* Pb₂InZnBa (I4mm): r2SCAN heat of formation -0.43 eV/atom
* V₂AlNaO₇ (P2₁/c): r2SCAN heat of formation -2.65 eV/atom
* TlAuRb₂ (I4/mmm): r2SCAN heat of formation -0.02 eV/atom
* La₆B₂N₇ (C2/m): r2SCAN+rVV10 heat of formation -1.58 eV/atom
* ordered Sn₀.₅Ge₀.₅Te (R3̄m): HSE06+D3 heat of formation -0.18 eV/atom
* NbNi2Si2 (I4/mmm): PBE heat of formation -0.59 eV/atom
* Au₂ZnO₄ (Fddd): r2SCAN heat of formation -0.50 eV/atom
* LiSnI3 (R-3): optB86b-vdW heat of formation -0.78 eV/atom